Calculated properties

When Ni deposited on Ni(111) by thermal ALD, precursor Ni(dmap)2, first co-reactant O₂, second co-reactant CH₃OH (doses: 10 Pa for 2 s then 100 Pa for 10 s then 100 Pa for 10 s, with 5 s purges, dmap: 1-dimethylamino-2-propoxide) is calculated with a mean-field microkinetic model on r²SCAN+rVV10//rev-vdW-DF2 (worse than guessing on published processes) (remark: this model missed its lab check; the model has no sink for the precursor's carbon, so any that stays limits growth; no sign that the precursor is stable; saturation is unsure, as dense layers rebuild the surface), the highest temperature of the ALD window (scanned from 50 to 400 °C) is 400 °C.